Calculated properties

* In-Ga-Zn oxide (amorphous, 2:2:1 metal atomic ratio), O atom (bonded to 2 In, 1 Ga and 1 Zn at 1.94 to 2.34 Å), quenched structure 1, no defects: r2SCAN with semicore states (remark: such values missed their lab check; a learned potential made the glass; the sign means little, as η is near 1) electric quadrupole coupling constant C_Q of the O-17 nucleus 3.53 MHz
* the reaction cyclo[CH2CH2CH2CH2CH2CH2]* → cyclo[CH2CH2CH2CH2CH2CH]* + H* on Rh(211): optB88-vdW//rev-vdW-DF2 (remark: the same calculation in rev-vdW-DF2 missed its lab check) forward barrier E_a,fwd, referenced to the adsorbed reactant 0.54 eV, apparent activation energy relative to the gas-phase reactant -0.36 eV